DFT results

Co3Ru2 (space group P4/mmm) | MACE-MPA-0 (machine-learned potential) (remark: without LO-TO splitting) | ω_max(Γ): 223 1/cm
CsZnAlP2 (space group C2/m) | PET-MAD-S 1.6 (machine-learned potential) (remark: without LO-TO splitting) | ω_max(Γ): 422 1/cm
TiCu5 (space group F-43m) | EAM (force field) (remark: without LO-TO splitting) | ω_max(Γ): 390 1/cm
Nb4Li3 (space group P6/mmm) | DFT-HSE06 (remark: without LO-TO splitting) | ω_max(Γ): 583 1/cm
Ti2IrAl5 (space group C2/m) | PET-OMat-S (machine-learned potential) (remark: without LO-TO splitting) | ω_max(Γ): 383 1/cm
AlGaS2 (space group Cm) | PET-OMAD-S+D3(BJ) (machine-learned potential) (remark: without LO-TO splitting) | ω_max(Γ): 438 1/cm
Ni3Al3Si (space group R-3m) | DFT-PBEsol (remark: without LO-TO splitting) | ω_max(Γ): 423 1/cm
Ti3FeCu (space group Fmmm) | EAM (force field) (remark: without LO-TO splitting) | ω_max(Γ): 329 1/cm
SrMg2NiF8 (space group P2/m) | MACE-MPA-0 (machine-learned potential) (remark: without LO-TO splitting) | ω_max(Γ): 485 1/cm
TaAg5 (space group C2/m) | DFT-PBEsol (remark: without LO-TO splitting) | ω_max(Γ): 181 1/cm
Ti7P3 (space group P6_3mc) | PET-OMat-S (machine-learned potential) (remark: without LO-TO splitting) | ω_max(Γ): 423 1/cm
CrPd2Ag (space group P4/mmm) | PET-OMat-S (machine-learned potential) (remark: without LO-TO splitting) | ω_max(Γ): 203 1/cm
CsRb3Mg2Sn2 (space group Pm) | PET-OMAD-S (machine-learned potential) (remark: without LO-TO splitting) | ω_max(Γ): 304 1/cm
BeTiIrAl (space group F-43m) | DFT (LDA) (remark: without LO-TO splitting) | ω_max(Γ): 406 1/cm
Fe2Pt4SeS3 (space group Cm) | PET-OMat-S (machine-learned potential) (remark: without LO-TO splitting) | ω_max(Γ): 386 1/cm
AlMo2Mn (space group F-43m) | PET-OMat-S (machine-learned potential) (remark: not the ground state; without LO-TO splitting) | ω_max(Γ): 318 1/cm